Simulation summary

When a top Y atom (originally bonded to 5 O) carrying 3 Cl and 2 CH3CN (the surface has 3 H on its O atoms) on adsorbate-free Y2O3(111) (bixbyite) (1.94 nm² supercell) is calculated with r2SCAN+rVV10 (remark: a state may be metastable), the Bader partial charge on the yttrium atom is 2.23 e, the total Bader charge on the ligands is -2.43 e, the Δz(Y), outward positive is 0.98 Å, the shortest bond length between the Y atom and the surface is 2.15 Å and the remaining surface coordination of the Y atom, ligands excluded is 3.